We ran HSE06 on CuIr3Zr2Si4 (space group P-4m2) (+2% (001) biaxial strain) and found that its theoretical band gap is 0.0 eV. When GaAu2Mg (space group Fm-3m) (+0.8% (001) biaxial strain) is calculated with PBEsol, the density of states within about 0.2 eV of the Fermi level is 0.283 states/eV per atom and the mean Fermi velocity is 11.10 10⁵ m/s. We ran HSE06 on MgSr2Se3 (space group Immm) and found that its density is 4.414 g/cm³, its mean distance to the nearest neighbour is 2.912 Å, its lattice constant a is 4.211 Å, its lattice constant b is 6.132 Å, its lattice constant c is 12.71 Å and its mean distance from the Sr site to its 6 nearest neighbours is 3.077 Å. When La3S4 (space group R-3m) is calculated with HSE06, the theoretical band gap is 0.0 eV. We ran HSE06+BSE on LuAP (space group R3m) (constrained to the BiAlO3 lattice) and found that its median energy of the optical transitions is 8.188 eV. When SnMg2Se4 (space group Fd-3m) is calculated with MACE-MPA-0 (machine-learned potential), the shear modulus (Hill average) is 20.04 GPa, the Young's modulus (Hill average) is 52.99 GPa, the elastic constant C11 is 68.21 GPa, the elastic constant C12 is 40.25 GPa, the elastic constant C44 is 25.51 GPa and the Poisson's ratio (Hill average) is 0.322. We ran HSE06 on Pb2STe (space group P4/mmm) and found that its theoretical band gap is 0.5 eV. We ran r2SCAN on Hg3MgS2Se2 (space group R3m) (+2% (0001) biaxial strain) and found that its volume is 28 Å³/atom. We ran PBEsol on LiNaK4B2P4 (space group Cm) (at a pressure of 2 GPa) and found that its electron effective mass is 0.90 m_e. When Cu6MnTa (space group P4/mmm) is calculated with rVV10, the volume is 13 Å³/atom. When MoTiHfS6 (space group R3) is calculated with r2SCAN+rVV10, the theoretical band gap is 0.0 eV. When Re7V2 (space group P-3m1) is calculated with rSCAN (remark: doubtful: it includes the strain energy of another functional's geometry), the formation energy is -0.1 eV/atom. We ran PET-OMAD-S (machine-learned potential) on CuIrRuNb (space group Pmmm) (+2.4% biaxial strain in (001), no Poisson relaxation) and found that its energy relative to the unstrained cell is 25.38 meV/atom and its mean in-plane stress, positive in tension is 11.54 GPa. When CuLaGe (space group P-6m2) is calculated with PBEsol (remark: without LO-TO splitting), the highest zone-center phonon is 223 cm-1. We ran PBEsol on RbGeBi (space group P63mc) (+5.4% shear strain between [1-100] and [0001]) and found that its energy relative to the unstrained cell is 4.239 meV/atom and its shear stress is 0.697 GPa. When Mg5S4Te (space group I-4) is calculated with PBEsol, the onset of strong absorption (10 per μm) is 3.818 eV, the reflectance at 589 nm is 16.80 %, the refractive index at 589 nm is 2.389, the extinction coefficient at 589 nm is 0.000, the refractive index at 193 nm is 2.183 and the extinction coefficient at 193 nm is 1.785.